First-principles data

Compound & System & Functional & Remark & IP [eV] \\
\hline
thallium(I) oxide & freestanding sheet & WC & - & 4.87 \\
HfZrSe4 & freestanding sheet, uniaxial ε = +2% along the shortest lattice translation & rVV10 & - & 5.47 \\
hafnium trisulfide & freestanding sheet & PBE & - & 5.87 \\
cadmium oxide & freestanding sheet & r2SCAN & doubtful & 4.24 \\
PbSnO2 & sheet, +0.5% uniaxial strain in its plane, at right angles to a shortest lattice vector & PBE & - & 4.63 \\
Sb2S3 & sheet, +4.8% uniaxial strain along a shortest lattice vector & LDA & - & 5.79 \\
WTe2 & sheet & PBEsol & - & 4.75 \\
zinc thioaluminate & freestanding sheet & PBEsol & - & 5.07 \\
Ga2SeS & sheet & r2SCAN+D3(BJ) & doubtful & 6.41 \\
VSSe & freestanding sheet, in-plane strain: -1%, biaxial & PBE+U & doubtful & 6.27 \\
BiSbSe3 & freestanding sheet, in-plane strain: +2%, biaxial & r2SCAN & doubtful & 5.96 \\
Zn2NBr & sheet & WC & doubtful & 4.36 \\